{"compound": "Sr2PtGa3Al4", "space_group": "P-4m2", "method": "r²SCAN", "E_form [eV atom⁻¹]": -0.56}
{"compound": "orthorhombic Zr3CP", "space_group": "Cmcm", "method": "r²SCAN", "partial DOS of Zr 4d states at E_F per eV and Zr atom": 0.55, "partial DOS of C 2p states at E_F per eV and C atom": 0.079, "partial DOS of P 3p states at E_F per eV and P atom": 0.059}
{"compound": "rhombohedral Y2ZnSe", "space_group": "R-3m", "method": "r²SCAN", "imaginary part of the interband dielectric function at 0.5 eV": 28, "imaginary part of the interband dielectric function at 0.75 eV": 27, "imaginary part of the interband dielectric function at 1 eV": 19, "imaginary part of the interband dielectric function at 1.25 eV": 11, "imaginary part of the interband dielectric function at 1.5 eV": 12, "imaginary part of the interband dielectric function at 2 eV": 11}
{"compound": "tetragonal InPO3", "space_group": "P-42_1c", "method": "r2SCAN+rVV10", "per-atom electron population of the occupied In(5s) states": 1.8, "occupied In 5s band center relative to the valence band maximum [eV]": -2.06, "per-atom electron population of the occupied In(5p) states": 0.6, "occupied In 5p band center relative to the valence band maximum [eV]": -4.16, "per-atom electron population of the occupied P(3p) states": 1.1, "occupied P 3p band center relative to the valence band maximum [eV]": -7.57}
{"compound": "tetragonal MgIn5Sn4", "space_group": "P4/mmm", "method": "r²SCAN", "imaginary part of the interband dielectric function at 3 eV": 5.9, "imaginary part of the interband dielectric function at 5 eV": 1.6}
{"compound": "orthorhombic Mn3FeP2", "space_group": "Pmc2_1", "method": "r²SCAN", "maximum spin moment within an atomic sphere [μB]": 3.34, "energy of the lowest competing magnetic order relative to the lowest altermagnetic order [meV per magnetic atom]": -32}
{"compound": "AgBOF2", "space_group": "P21/c", "method": "r²SCAN", "average volume per atom [A^3/atom]": 11.7}
{"compound": "orthorhombic K3PtO2", "space_group": "Pnnm", "method": "r²SCAN", "hole effective mass along the b axis [m_0]": 12, "m_h* along a [m_0]": 37}